Simulation summary

PBEsol gives the (110) surface of KHgTlTe (F-43m) (11.3 Å film) (remark: doubtful: the cells may differ in a second way, such as a distortion that only some of them made, so their differences needn't come from the stated change) a valence band maximum below the vacuum level of 3.86 eV. r2SCAN gives the (112̄0) MgCN₂ surface (No. 194) (6.5 Å thick) a valence band maximum below the vacuum level of 5.67 eV. r2SCAN gives the (11-20) surface of rhombohedral BaCeO3 (R-3c) (6.2 Å film) a valence band maximum below the vacuum level of 5.17 eV. SCAN+rVV10 predicts that the (010) facet of magnesium cadmium zinc selenide MgCdZnSe₃ (No. 44) (6.2 Å thick) has a valence band maximum below the vacuum level of 5.90 eV. PBEsol gives the (11-20) surface of Li2BaSrBi2 (P-3m1) (9.9 Å film) a valence band maximum below the vacuum level of 3.30 eV. r2SCAN predicts that the (112̄0) ordered Ba₀.₅Sr₀.₅O surface (No. 187) (9.1 Å thick) has a valence band maximum below the vacuum level of 2.18 eV. PBEsol gives the (112̄0) facet of barium titanium selenide BaTiSe₃ (No. 156) (4.5 Å thick) a valence band maximum below the vacuum level of 5.04 eV. r²SCAN+D3(BJ) predicts that an atomically thin sheet of YHBrI (No. 186) (N = 4 layers) (remark: doubtful) has a valence band maximum below the vacuum level of 5.74 eV. r²SCAN+D3(BJ) gives the (001) CaSe₂O₅ surface (No. 15) (5.4 Å thick) a valence band maximum below the vacuum level of 6.72 eV. HISS+SOC gives the (100) Cd₃S₂Te surface (No. 44) (8.5 Å thick) a valence band maximum below the vacuum level of 6.49 eV. MGGAC gives the (110) surface of MgC2 (P42/mnm) (13.9 Å film) a valence band maximum below the vacuum level of 6.89 eV. vdW-DF2 predicts that the (110) ordered Sr₀.₇₅Ca₀.₂₅S surface (No. 123) (14.7 Å thick) has a valence band maximum below the vacuum level of 4.96 eV. HSE06 gives an atomically thin sheet of ordered Zr₀.₅Ti₀.₅I₂ a valence band maximum below the vacuum level of 4.46 eV. HSE12 predicts that the (101) α-CuAlBr₄ surface (No. 112) (15.0 Å thick) has a valence band maximum below the vacuum level of 7.27 eV. LDA predicts that the (100) LaInOSe₂ surface (No. 129) (8.2 Å thick) has a valence band maximum below the vacuum level of 4.87 eV. HISS gives an atomically thin sheet of manganese chromium oxide MnCr₂O₈ (No. 147) (1 layer thick) a valence band maximum below the vacuum level of 10.59 eV. r2SCAN predicts that the (010) facet of yttrium scandium telluride YScTe₃ (No. 11) (6.3 Å thick) has a valence band maximum below the vacuum level of 5.25 eV. HSE06 predicts that the (0001) facet of beryllium oxide BeO (No. 176) (4.1 Å thick) has a valence band maximum below the vacuum level of 8.31 eV. HLE17 gives an atomically thin sheet of hafnium zirconium sulfide HfZr₂S₆ (No. 162) (N = 3 layers) a valence band maximum below the vacuum level of 8.10 eV. HISS+SOC gives the (112̄0) InGa₃P₃Sb surface (No. 156) (10.1 Å thick) a valence band maximum below the vacuum level of 5.31 eV. HSE06 gives the (112̄0) RbMgSbBr₆ surface (No. 149) (10.6 Å thick) a valence band maximum below the vacuum level of 7.16 eV. HSE06+D3(BJ) predicts that an atomically thin sheet of ordered GaSe₀.₇₅S₀.₂₅ (No. 12) (N = 2 layers) has a valence band maximum below the vacuum level of 6.12 eV. optB86b-vdW gives a substitutional tellurium impurity at the selenium site in a sheet of ordered NiSe₀.₅S₁.₅ (1 of 6 replaced) (remark: doubtful) a valence band maximum below the vacuum level of 5.39 eV. PBEsol predicts that the (010) surface of ZrGeO4 (P21/c) (7.0 Å film) has a valence band maximum below the vacuum level of 7.44 eV.